## beta-TeO3
r²SCAN+rVV10 results
magnetic moment: 0.00 μB per atom

## CaNiSi2 in Cmcm
DFT (PBE) results
magnetic moment: 0.00 μB per atom

## YScCl3 in C2/m
r²SCAN+rVV10 results
magnetic moment: 0.00 μB per atom

## ErScCuZn in P4/nmm
DFT (PBEsol) results
remark: 4f moments left out
magnetic moment: 0.00 μB per atom

## EuPt4Cu in P-6m2
DFT (r2SCAN) results
remark: the magnetic order is undecided
magnetic moment: 1.10 μB per atom

## CePt2B in P6_222
DFT (r2SCAN) results
magnetic moment: 0.25 μB per atom

## AcTh2O4N in R3m
DFT (r2SCAN) results
magnetic moment: 0.00 μB per atom

## LiFe2SbO6 in Pmn2_1
DFT (r2SCAN) results
magnetic moment: 0.00 μB per atom